Within PBEsol, Mn₅Ni (P6₃/mmc) (remark: doubtful) is found to have an optical reflectivity at a wavelength of 589 nm of 63.85 %, a refractive index at 589 nm of 3.635, an extinction coefficient κ (λ = 589 nm) of 4.329, a refractive index at 193 nm of 1.002 and an extinction coefficient κ (λ = 193 nm) of 2.296.
C5H5BrClN (Pca21) (at 2 GPa) was studied in HSE06+D3(BJ) (remark: doubtful: the cell isn't fully relaxed), where its average electron effective mass equals 2.51 m_e.